Formula; Case; Method; Remark; Result
α-cristobalite SiO2(101) surface with a single-silanol density of 4.9 nm⁻²; "reaction O-Hf(C5H5)(NMe2)2* + H2O2 → O-Hf(C5H5)(NMe2)(OOH)* + HNMe2 (co-reactant's ligand exchange; following O-H* + HfCp(NMe2)3 → O-Hf(C5H5)(NMe2)2* + HNMe2; the grafted Hf is bonded to one O of the surface), cell cross-section 1.63 nm² parallel to the surface"; transition-state theory on ωB97M-V//r2SCAN+rVV10; "r2SCAN+rVV10 missed its lab check on barriers; a barrierless path may exist"; "base-10 logarithm of the per-site rate (s⁻¹, per free site) of barrier crossing from the gas at 1 Torr and 200 °C 4.3; base-10 logarithm of the per-site rate (s⁻¹, per free site) of barrier crossing from the gas at 1 Torr and 300 °C 3.6; base-10 logarithm of the per-site rate (s⁻¹, per free site) of barrier crossing from the gas at 1 Torr and 400 °C 3.1; log10(k/s⁻¹) from the adsorbed state at 100 °C 8.8; log10(k/s⁻¹) from the adsorbed state at 200 °C 9.5; log10(k/s⁻¹) from the adsorbed state at 300 °C 9.9"
H-terminated Si(001)-(2×1) except at the reaction site; "reaction GeH4(g) → GeH3* + H* (dissociative adsorption; GeH3 goes to the Ge atom and H to the Si atom) at the two atoms of one dimer (bare Si and bare Ge), cell cross-section 2.36 nm² parallel to the surface"; transition-state theory on rev-vdW-DF2//r2SCAN+rVV10; r2SCAN+rVV10 missed its lab check on barriers; "base-10 logarithm of the per-site rate (s⁻¹, per free site) of barrier crossing from the gas at 1 Torr and 400 °C 2.0; base-10 logarithm of the per-site rate (s⁻¹, per free site) of barrier crossing from the gas at 1 Torr and 600 °C 2.3; base-10 logarithm of the per-site rate (s⁻¹, per free site) of barrier crossing from the gas at 1 Torr and 800 °C 2.5; base-10 logarithm of the per-site rate (s⁻¹, per free site) of barrier crossing from the gas at 1 Torr and 1000 °C 2.7; log10(k/s⁻¹) from the adsorbed state at 400 °C 9.3; log10(k/s⁻¹) from the adsorbed state at 600 °C 9.9"
β-Si3N4(0001) with NH2 and NH coverages of 6.0 and 6.0 nm⁻²; etch step (*N)2(*NH)Si(OH) + H2O(g) → (*N)2Si(OH)2···*NH2 (H2O adding across the Si-N back bond (to *NH)), computational cell spanning 1.50 nm² in the surface plane; transition-state theory on HSE06-D3(BJ)//r2SCAN+rVV10; r2SCAN+rVV10 missed its lab check on barriers; "log10 reaction rate (s⁻¹ per free site, from gas, 1 Torr, 25 °C) -24.9; log10 reaction rate (s⁻¹ per free site, from gas, 1 Torr, 250 °C) -13.4; log10 reaction rate (s⁻¹ per free site, from gas, 1 Torr, 600 °C) -7.2; log10(k/s⁻¹) for barrier crossing from the adsorbed state at 25 °C -22.9; log10(k/s⁻¹) for barrier crossing from the adsorbed state at 250 °C -8.1; log10(k/s⁻¹) for barrier crossing from the adsorbed state at 600 °C -0.2"
hydrogen-terminated Si(001)-2×1 surface; "reaction BCl3(g) + H* → BCl2* + HCl(g) (exchange with a surface group; the two bonds swap partners) at a surface Si atom, cell cross-section 2.36 nm² parallel to the surface"; transition-state theory on RPBE//r2SCAN+rVV10; not checked against measurements; "base-10 logarithm of the per-site rate (s⁻¹, per free site) of barrier crossing from the gas at 1 Torr and 400 °C -12.6; base-10 logarithm of the per-site rate (s⁻¹, per free site) of barrier crossing from the gas at 1 Torr and 600 °C -9.1; base-10 logarithm of the per-site rate (s⁻¹, per free site) of barrier crossing from the gas at 1 Torr and 800 °C -6.9; base-10 logarithm of the per-site rate (s⁻¹, per free site) of barrier crossing from the gas at 1 Torr and 1000 °C -5.3"
a-InGaZnO4 surface, OH coverage 6.9 nm⁻²; "reaction O-AlMeCl* + H2O → O-AlCl(OH)* + CH4 (co-reactant's ligand exchange; following O-H* + AlMe2Cl → O-AlMeCl* + CH4; the grafted Al is bonded to one O and one OH of the surface), cell cross-section 1.16 nm² parallel to the surface"; transition-state theory on RPBE//r2SCAN+rVV10; "r2SCAN+rVV10 missed its lab check on barriers; a higher saddle may lie on the way; one patch of a glass that a learned potential made; other bonds change too; the barrier may be largely the molecule's release from another site"; "base-10 logarithm of the per-site rate (s⁻¹, per free site) of barrier crossing from the gas at 1 Torr and 100 °C -9.6; base-10 logarithm of the per-site rate (s⁻¹, per free site) of barrier crossing from the gas at 1 Torr and 200 °C -7.1; base-10 logarithm of the per-site rate (s⁻¹, per free site) of barrier crossing from the gas at 1 Torr and 300 °C -5.5; base-10 logarithm of the per-site rate (s⁻¹, per free site) of barrier crossing from the gas at 1 Torr and 400 °C -4.3; log10(k/s⁻¹) from the adsorbed state at 100 °C -1.5; log10(k/s⁻¹) from the adsorbed state at 200 °C 1.6"
otherwise hydrogen-covered (0001) face of 4H-SiC with bilayer steps; "reaction N2(g) → N2* (addition to dangling bonds; one N atom bonds to each site) at two neighbouring atoms of a step's edge (bare C and bare C), cell cross-section 2.62 nm² parallel to the surface"; transition-state theory on HSE06-D3(BJ)//r2SCAN+rVV10; "r2SCAN+rVV10 missed its lab check on barriers; a spin crossing wasn't calculated; its electronic state is in doubt"; "base-10 logarithm of the per-site rate (s⁻¹, per free site) of barrier crossing from the gas at 1 Torr and 1100 °C -0.1; base-10 logarithm of the per-site rate (s⁻¹, per free site) of barrier crossing from the gas at 1 Torr and 1350 °C 0.5; base-10 logarithm of the per-site rate (s⁻¹, per free site) of barrier crossing from the gas at 1 Torr and 1600 °C 1.0"
monolayer MoS2; etch step Cl2(g) → Cl (held as an anion, near the surface but with no covalent bond to it) + Cl (on 1 S) (Cl2 breaking its Cl-Cl bond), 1.40 nm² cell; transition-state theory on r2SCAN+rVV10; "not checked against measurements; a lower path may exist"; "log10 of the rate per empty site in s⁻¹ for gas-phase reactant at 1 Torr crossing the barrier at 25 °C -16.5; log10 of the rate per empty site in s⁻¹ for gas-phase reactant at 1 Torr crossing the barrier at 250 °C -8.3; log10 of the rate per empty site in s⁻¹ for gas-phase reactant at 1 Torr crossing the barrier at 600 °C -3.8; log10(k/s⁻¹) from the adsorbed state at 25 °C -10.5; log10(k/s⁻¹) from the adsorbed state at 250 °C -0.7; log10(k/s⁻¹) from the adsorbed state at 600 °C 4.4"
Ge(100)-(2×1) with each dimer carrying SH on one atom and H on the other, SH always on the same side of the row; reaction S-H* + MoO2Cl2 → S-MoO2Cl* + HCl (first ligand exchange), cell cross-section 1.28 nm² parallel to the surface; transition-state theory on rev-vdW-DF2//r2SCAN+rVV10; r2SCAN+rVV10 missed its lab check on barriers; "base-10 logarithm of the per-site rate (s⁻¹, per free site) of barrier crossing from the gas at 1 Torr and 100 °C -1.8; base-10 logarithm of the per-site rate (s⁻¹, per free site) of barrier crossing from the gas at 1 Torr and 200 °C -1.5; base-10 logarithm of the per-site rate (s⁻¹, per free site) of barrier crossing from the gas at 1 Torr and 300 °C -1.3; base-10 logarithm of the per-site rate (s⁻¹, per free site) of barrier crossing from the gas at 1 Torr and 400 °C -1.1; log10(k/s⁻¹) from the adsorbed state at 100 °C 4.8; log10(k/s⁻¹) from the adsorbed state at 200 °C 6.4"